Simulation summary

* Pd2Ni2ZrHf2As4 (Pm): DFT (r2SCAN) states at Fermi level with spin-orbit coupling 0.11 per eV per atom
* AuZn2Te3 (Cc): r²SCAN+rVV10 mean Bader charge (Zn) 0.55 e, mean Bader charge (Au) -0.24 e, mean Bader charge (Te) -0.29 e
* Pt5Rh2Ni (Fmmm): DFT (r2SCAN) (remark: metallic, and in good metals electrons carry most of the heat) bulk over shear modulus 2.47, longitudinal sound speed 4.59 km/s, transverse sound speed 2.35 km/s, mean sound speed 2.64 km/s, Debye temperature 322 K, minimum lattice thermal conductivity 0.87 W/(m K)
* KNa2Mg2H7 (I4/mmm): r²SCAN+rVV10 mean Bader basin volume (K) 18.2 Å³, mean Bader basin volume (Na) 10.0 Å³, mean Bader basin volume (Mg) 5.8 Å³, mean Bader basin volume (H) 14.1 Å³
* Pt2BaP (I4_1/amd): r²SCAN+rVV10 bulk modulus 97 GPa
* Sr2Ca8Mg (C2/m): DFT (r2SCAN) states at the Fermi level per eV per atom of its element (Sr 4d) 0.84, states at the Fermi level per eV per atom of its element (Ca 3d) 0.61
* AlRuLa2 (P6_3cm), 99Ru Mössbauer effect: DFT (r2SCAN) isomer shift against Ru metal (Ru) -0.17 mm/s, quadrupole coupling (Ru) 1.72 mm/s, field gradient Vzz (Ru) 22.2 ×10²¹ V/m², field gradient's asymmetry (Ru) 0.12
* EuCuScS3 (Cmcm): DFT (r2SCAN) quadrupole coupling size (Cu) 4.94 MHz, highest NQR line (Cu) 2.64 MHz, field gradient Vzz (Sc) 0.66 ×10²¹ V/m², field gradient's asymmetry (Sc) 0.43, quadrupole coupling size (Sc) 3.51 MHz, highest NQR line (Sc) 0.738 MHz
* InAuHf4 (P4/mmm): DFT (r2SCAN) states at the Fermi level 0.55 per eV per atom
* PtCuGa (C2/m): DFT (r2SCAN) calculated band gap with spin-orbit coupling 0.00 eV
* Au2Cu5Si (I4/mmm): DFT (r2SCAN) colour CIELAB (L*) 82, colour CIELAB (a*) 5, colour CIELAB (b*) 7, colour CIELAB (C*) 9
* La2Ir5Si4 (Fmmm): DFT (r2SCAN) states at Fermi level with spin-orbit coupling 0.44 per eV per atom, cohesive energy with spin-orbit coupling 6.26 eV/atom